Compound & Space group & Case & lab value & Functional & Computed band gap [eV] \\
\hline
Cu3 Pt1 & No. 194 & - & Cu3 Pt1 (disordered fcc (A1), Fm-3m): band gap = 0 eV (metallic, no gap) & HSE06 hybrid DFT & 0.00 \\
La2Ru2Ga2C & - & (100) film, about 13 Å thick (on the ordered crystal's own axes), with Si for the outermost Ga & - & HSE06 hybrid DFT & 0.00 \\